DFT-HSE06 run on ordered ZnSe₀.₂S₀.₈ (space group No. 119), v_Se (q = 0), Se-rich conditions finished: defect formation energy = 3.83 eV
r2SCAN+rVV10 run on In2SnTe (space group I-42d), neutral Te vacancy, Te-rich finished: defect formation energy = 2.64 eV
DFT-r2SCAN run on AlGeTe (space group No. 166), v_Al (q = 0), Al-rich conditions finished: defect formation energy = 2.02 eV
DFT-r2SCAN run on geikielite (MgTiO3) (space group R-3), neutral O vacancy, O-rich finished: defect formation energy = 6.41 eV
DFT-r2SCAN run on Zn₂GaPN₄ (space group No. 82), v_Ga (q = 0), Ga-rich conditions finished: defect formation energy = 7.04 eV
DFT-r2SCAN run on BaRu₂O₆ (space group No. 162), v_O (q = 0), O-rich conditions finished: defect formation energy = 3.23 eV
DFT-r2SCAN run on Ho₄Tl₅ (space group No. 193), v_Tl (q = 0), Tl-rich conditions finished: defect formation energy = 0.66 eV
DFT-r2SCAN run on Cs₂TiGe₃O₉ (space group No. 176), v_O (q = 0), O-rich conditions finished: defect formation energy = 3.32 eV